First-principles data

PET-MAD-S 1.6 (machine-learned potential) predicts that AuClCsF$_{2}$ in C2/m (remark: without LO-TO splitting) has a highest zone-center phonon frequency of 583 cm⁻¹. PET-MAD-S 1.6 (machine-learned potential) predicts that NbTa$_{4}$Ti$_{2}$ in P$\bar{1}$ (remark: without LO-TO splitting) has a highest zone-center phonon frequency of 214 cm⁻¹. MACE-MPA-0 (machine-learned potential) predicts that Mn$_{6}$PdRh$_{5}$ in Cmmm (remark: without LO-TO splitting) has a highest zone-center phonon frequency of 254 cm⁻¹. PET-MAD-S 1.6 (machine-learned potential) gives LaRhSn$_{3}$ in I4mm (remark: without LO-TO splitting) a highest zone-center phonon frequency of 228 cm⁻¹. PET-MAD-S 1.6 (machine-learned potential) predicts that Ti5AuIn4 in P4/mmm (remark: without LO-TO splitting) has a highest zone-center phonon frequency of 231 cm⁻¹. PET-OMAD-S (machine-learned potential) gives La$_{2}$PtSe in P6$_{3}$/mmc (remark: without LO-TO splitting) a highest zone-center phonon frequency of 158 cm⁻¹. DFT-PBEsol gives PdCuIn4 in I422 (remark: without LO-TO splitting) a highest zone-center phonon frequency of 200 cm⁻¹. SevenNet-0 (machine-learned potential) gives BaBi$_{2}$PdRh in P2$_{1}$/m (remark: without LO-TO splitting) a highest zone-center phonon frequency of 157 cm⁻¹. DFT-PBEsol predicts that Al$_{3}$Co in P$\bar{3}$m1 (remark: without LO-TO splitting) has a highest zone-center phonon frequency of 377 cm⁻¹. DFT-PBEsol predicts that As$_{2}$La$_{3}$S in Immm (remark: without LO-TO splitting) has a highest zone-center phonon frequency of 222 cm⁻¹. PET-MAD-S 1.6 (machine-learned potential) predicts that AuCu2Sn3 in P-3m1 (remark: without LO-TO splitting) has a highest zone-center phonon frequency of 225 cm⁻¹. rigid-ion Morse (force field) gives Ca$_{4}$O$_{5}$Zn in I4 (remark: without LO-TO splitting) a highest zone-center phonon frequency of 563 cm⁻¹. DFT-PBEsol predicts that BaFGaSb in P4/nmm (remark: without LO-TO splitting) has a highest zone-center phonon frequency of 202 cm⁻¹. DFT-PBEsol predicts that Co$_{4}$TaTi$_{5}$ in P4/mmm (remark: without LO-TO splitting) has a highest zone-center phonon frequency of 308 cm⁻¹. DFT (r2SCAN) gives RbGeVCl6 in P312 (remark: without LO-TO splitting) a highest zone-center phonon frequency of 305 cm⁻¹. rVV10 gives Ag$_{2}$Se$_{4}$W in I$\bar{4}$2m (remark: without LO-TO splitting) a highest zone-center phonon frequency of 269 cm⁻¹. DFT-PBEsol gives Ru₂PtCuAl₂ in Cmmm (remark: without LO-TO splitting) a highest zone-center phonon frequency of 341 cm⁻¹. PET-OMat-S (machine-learned potential) predicts that Ru2PtNiAl4 in P4/mmm (remark: without LO-TO splitting) has a highest zone-center phonon frequency of 395 cm⁻¹. DFT-PBEsol predicts that Ca$_{2}$CuFeO$_{3}$Se in P4/nmm (remark: without LO-TO splitting) has a highest zone-center phonon frequency of 615 cm⁻¹. MACE-MPA-0 (machine-learned potential) gives WRuNiSi3 in R3m (remark: without LO-TO splitting) a highest zone-center phonon frequency of 308 cm⁻¹. PET-OMAD-S (machine-learned potential) gives Al$_{3}$AsInSb$_{3}$ in Cm (remark: without LO-TO splitting) a highest zone-center phonon frequency of 340 cm⁻¹. DFT-PBEsol predicts that Ca$_{3}$Cu$_{2}$O$_{5}$ in Immm (remark: without LO-TO splitting) has a highest zone-center phonon frequency of 636 cm⁻¹. DFT-PBEsol predicts that Ge$_{4}$IrPt in I4$_{1}$/amd (remark: without LO-TO splitting) has a highest zone-center phonon frequency of 227 cm⁻¹. DFT-PBEsol gives La2AsTe in R-3m (remark: without LO-TO splitting) a highest zone-center phonon frequency of 174 cm⁻¹. PET-MAD-S 1.6 (machine-learned potential) gives BiFrZn in P$\bar{6}$m2 (remark: without LO-TO splitting) a highest zone-center phonon frequency of 166 cm⁻¹. SevenNet-0 (machine-learned potential) gives Ru2AgCu3 in Amm2 (remark: without LO-TO splitting) a highest zone-center phonon frequency of 226 cm⁻¹. DFT-PBEsol predicts that As$_{3}$Ca$_{4}$La$_{2}$O$_{2}$ in I4/mmm (remark: without LO-TO splitting) has a highest zone-center phonon frequency of 414 cm⁻¹. PET-OMat-S (machine-learned potential) predicts that GeIr$_{2}$Mg$_{4}$Si in P$\bar{6}$m2 (remark: without LO-TO splitting) has a highest zone-center phonon frequency of 331 cm⁻¹. SevenNet-l3i5 (machine-learned potential) gives AsOY in Imm2 (remark: without LO-TO splitting) a highest zone-center phonon frequency of 487 cm⁻¹. DFT-PBEsol predicts that CoPdNi2 in P-6m2 (remark: without LO-TO splitting) has a highest zone-center phonon frequency of 308 cm⁻¹. DFT-PBEsol gives Ni$_{13}$V$_{2}$ in P$\bar{1}$ (remark: without LO-TO splitting) a highest zone-center phonon frequency of 298 cm⁻¹. DFT-PBEsol gives Ir2Zn2B in P4/mbm (remark: without LO-TO splitting) a highest zone-center phonon frequency of 645 cm⁻¹.